TaWMoP$_{3}$ (Amm2, #38), +2.4% uniaxial deformation along [100], cell otherwise fixed by PBEsol → DOS near E$_{F}$ (about ±0.2 eV) 0.441 states/eV per atom, ΔE vs. the undeformed cell 12.30 meV per atom, tension-positive uniaxial stress 10.88 GPa
SrCdPF (P4/nmm, #129) by PBE → volume 21 Å³/atom